Computed values

- Mo6 Se8 Sn1 in R-3, #148, antimony incorporated on the tin sublattice (Sb(Sn)), 1/4 substitution: r²SCAN unit-cell parameter a 9.626 Å, c-axis length 11.89 Å, average nearest-neighbor distance at the 8-coordinate dopant site 3.105 Å, relative change in volume per atom -0.456 %